Computed values

Compound; Space group; Functional; Result
Bi3PdSr2; #25; r²SCAN+rVV10; "Sr 4d contribution to N(E_F) in states per eV per Sr atom 0.17; Pd 4d contribution to N(E_F) in states per eV per Pd atom 0.17; Bi 6s contribution to N(E_F) in states per eV per Bi atom 0.027; Bi 6p contribution to N(E_F) in states per eV per Bi atom 0.35"
Sn3AuPd4Ca2; #115; r2SCAN; "Ca 3d contribution to N(E_F) in states per eV per Ca atom 0.33; Pd 4d contribution to N(E_F) in states per eV per Pd atom 0.29; Au 5d contribution to N(E_F) in states per eV per Au atom 0.087; Sn 5s contribution to N(E_F) in states per eV per Sn atom 0.049; Sn 5p contribution to N(E_F) in states per eV per Sn atom 0.67"
GaAu4Ag2; #12; r2SCAN; "Ag 4d contribution to N(E_F) in states per eV per Ag atom 0.042; Au 5d contribution to N(E_F) in states per eV per Au atom 0.079; Ga 4s contribution to N(E_F) in states per eV per Ga atom 0.092; Ga 4p contribution to N(E_F) in states per eV per Ga atom 0.41"
Zn8IrMg3; #160; r2SCAN; "Ir 5d contribution to N(E_F) in states per eV per Ir atom 0.42; Zn 3d contribution to N(E_F) in states per eV per Zn atom 0.006"